r2SCAN gives Na on In's site in bixbyite In2O3 (Ia-3) (charge 0, on the In site with 6 O at 2.13 to 2.23 Å) a q_Bader(O) at 2.2 Å from the defect centre (mean of 2 atoms, lower-valued of 2 distinct sets there) of -1.29 e, an O Bader charge averaged over 2 atoms of the type with the higher signed value among 2 types 2.2 Å from the defect center of -0.73 e, an average net Bader charge of 2 oxygen atoms at a distance of 2.3 Å from the defect centre of -1.29 e, an average net Bader charge of 4 indium atoms at a distance of 3.2 Å from the defect centre of 1.94 e, an average net Bader charge of 2 indium atoms at a distance of 3.4 Å from the defect centre of 1.88 e and an average net Bader charge of 2 oxygen atoms at a distance of 3.7 Å from the defect centre of -1.29 e.

r2SCAN+rVV10 predicts that the reaction [C2H2N3]* + MoO2Cl2 → Cl* + [C2H2N3]MoO2Cl at a full inhibitor layer of 1,2,4-triazole (bound by triazole + NH2* → C2H2N3* + NH3; 3.4 per nm²) on amorphous Si3N4 with 4.3 NH2 and 4.3 NH per nm² (1.16 nm² cell) (remark: not checked against measurements; its edge-sharing tetrahedra may be unusually reactive; one patch of a glass that a learned potential made; the slab has a lower form) has a reaction energy before product desorption, relative to the separated reactants of -0.68 eV and a reaction energy from the separated reactants to the separated products of 0.40 eV.